Simulation summary

We ran r2SCAN on Bi-doped Σ3 (112)[1-10] symmetric tilt grain boundary of fcc Cu (X_Cu substitutional at the GB, distance to GB plane 2.0 Å, one X atom per 0.63 nm²) (remark: this method missed its lab check) and found that its impurity segregation energy with respect to the substitutional position in bulk Cu (negative = attractive) is -0.11 eV.

We ran r2SCAN on S at the coincidence interface of Cu(111) with Ta-terminated WC-type TaN(0001) (substituting on the most compressed Cu site, one solute atom per 0.66 nm², matched at 4:3 surface cells, rotated by 30°, TaN strained by -0.6% and -0.6%) (remark: not checked against measurements; an idealized interface, with no sites tried inside the TaN) and found that its impurity segregation energy with respect to the substitutional position in bulk Cu (negative = attractive) is 0.05 eV.

When interfacial Zr in the Cu(111)/Si3N4(0001) coincidence interface (beta polymorph of Si3N4) (substitutional solute on the Cu sublattice at 0.3 Å from the interfacial plane, 0.50 nm² per solute, 9:1 supercell matching, rotation 0°, in-plane strain in Si3N4 of -0.3% and -0.3%) is calculated with r2SCAN (remark: not checked against measurements; an idealized interface, with no sites tried inside the Si3N4), the impurity segregation energy with respect to the substitutional position in bulk Cu (negative = attractive) is -1.40 eV.

We ran PBEsol on Hf at the coincidence interface of Cu(111) with bcc Ta(110) (1 solute per 0.78 nm², 14:10 surface unit cell match, twist angle 10.2°, Ta strain 3.1% and -2.7%) (remark: not checked against measurements; an idealized interface, with no sites tried inside the Ta) and found that its minimum segregation energy over all sites, relative to a substitutional site in bulk Cu (negative if bound) is -0.38 eV.

We ran r2SCAN on Cl at the coincidence-site interface formed by Cu(111) and wurtzite-type AlN(000-1) with N termination (substitutional solute on the Cu sublattice at 1.4 Å from the interfacial plane, 0.72 nm² per solute, 13:9 supercell matching, rotation 13.9°, in-plane strain in AlN of -2.2% and -2.2%) (remark: not checked against measurements; an idealized interface, with no sites tried inside the AlN) and found that its impurity segregation energy with respect to the substitutional position in bulk Cu (negative = attractive) is -1.38 eV.

We ran PBEsol on fluorine at the coincidence-lattice interface between the (111) face of Cu and the (0001) face of Ru (1 solute per 0.72 nm², 13:12 surface unit cell match, twist angle 16.1°, Ru strain -2.7% and -2.7%) (remark: not checked against measurements; an idealized interface, with no sites tried inside the Ru) and found that its minimum segregation energy over all sites, relative to a substitutional site in bulk Cu (negative if bound) is -0.52 eV.

When Ti at the Cu(111)/TiN(111) coincidence interface with N-terminated TiN (solute occupying the most compressed Cu site, one per 0.66 nm², surface cells matched 4:3, rotated by 30°, TiN strained -2.4% and -2.4%) is calculated with r2SCAN (remark: not checked against measurements; an idealized interface, with no sites tried inside the TiN; the two sides sheared, so it depends on the coverage), the impurity segregation energy with respect to the substitutional position in bulk Cu (negative = attractive) is -0.11 eV.

When Cl at the Cu(111)/C-terminated 3C-SiC(-1-1-1) coincidence interface (solute replacing the most open Cu atom, one per 0.72 nm², 13:9 surface-cell coincidence, 13.9° rotation, strain on SiC -1.4% and -1.4%) is calculated with r2SCAN (remark: not checked against measurements; an idealized interface, with no sites tried inside the SiC), the impurity segregation energy with respect to the substitutional position in bulk Cu (negative = attractive) is -0.03 eV.